Computed values

We ran DFT-r2SCAN on one oxygen atom introduced into the amorphous W64B20N16 structure (mean of the values at each cell's most stable position) (remark: a most stable site has a host atom moved to another place, and a lower one may have been missed; a learned potential made the glass) and found that its closest host-atom distance from O is 2.06 Å and its CN of O is 4.3.
We ran DFT-r2SCAN on one oxygen atom introduced into the amorphous TiB2 structure (mean of all supercells, at the rate-limiting saddle of the lowest-barrier percolating path) (remark: a learned potential made the glass) and found that its closest host-atom distance from O is 1.52 Å and its CN of O is 4.